First-principles data

We ran HSE06 on a sheet of Tl4ZrSe4 in C2/m (2 layers) and found that its ionization potential (IP) is 4.7 eV.

When triclinic BiSe$_2$Cl$_4$ in #2 is calculated with evGW0@PBEsol, the calculated electronic band gap is 2.6 eV.

When orthorhombic LuScS$_2$Br$_2$ in #25 is calculated with r2SCAN, the m$_e$* is 1.70 m_0.

When trigonal NiAgCu$_4$(10$\bar{1}$0) surface in #164 (6.7 Å thick) is calculated with HSE06, the E$_{vac}$ − E$_F$ is 4.3 eV.